Ba3Au2Cd2As4 (P-3m1), on the lattice of Ba3Au2Zn2As4 by DFT-r2SCAN → average nearest-neighbor distance 2.834 Å, mean distance between the cadmium site and the 4 closest atoms 2.736 Å
ZrTi2InB (#123) by DFT-r2SCAN → (ρλ)_c 15.55 10⁻¹⁶ Ω m²
CsRbV2N4 (#216), [110] axis strained uniaxially by -1% by DFT-HSE06 → computed minimum direct band gap 1.299 eV, E_strained − E_unstrained 0.729 meV atom⁻¹, axial stress under uniaxial loading (tensile positive) -1.338 GPa
TaNbSi2C4 (#156), -3% equibiaxial strain in (10-10) by DFT-HSE06 → cell volume per atom 11.7 A^3/atom
Al3BN3P (P3m1) by r²SCANh → computed band gap E_g 2.46 eV
Pd4CuAuSn4 (C2/m) by MACE-MPA-0 (machine-learned potential) → G_Hill 16.08 GPa, isotropic Young's modulus in the Voigt–Reuss–Hill (VRH) scheme 45.38 GPa, highest Γ-point phonon frequency of the simulation cell 161.5 cm^-1, mixing enthalpy with respect to P-3m1 Pd2AuSn2 and P-3m1 Pd2CuSn2 2.289 meV atom⁻¹, ν_H 0.411, longitudinal wave velocity of the polycrystalline aggregate 3.290 km/s
Mg2Cd4SeS3Te2 (#1) by DFT-PBEsol → density 4.661 g/cc, average nearest-neighbor distance 2.536 Å, a-axis length 7.395 Å, lattice constant b 7.395 Å, lattice parameter c 7.398 Å, average distance between S and its 4 nearest neighbours 2.521 Å
AgCdCl3 (C2/m) by DFT-PBEsol → average distance between Cl and its 3 nearest neighbours 2.583 Å